Computed values

Compound	Case	Method	Remark	Isotropic hfcc a(³¹P) [MHz]	³¹P anisotropic hyperfine coupling constant b (A∥ = a + 2b) [MHz]
zincblende InP	complex of H at an interstitial site and a missing In atom (Hᵢ–v_In), charge -1, spin 1/2, about Cs symmetry, nucleus: P with 3 In at 2.51 to 2.53 Å, 4.04 Å from the atom with the most spin, mean of 2 alike	DD-PBE0 on HSE06 geometries	the isotropic part lacks core polarization	58.5	8.80